Compound	Space group	Method	Remark	Formation energy [eV/atom]
monoclinic V6C5	C2/m	vdW-DF-C09	doubtful: it includes the strain energy of another functional's geometry	-0.69
Sr4NiO6	R-3c	BEEF-vdW	doubtful: it includes the strain energy of another functional's geometry	-2.32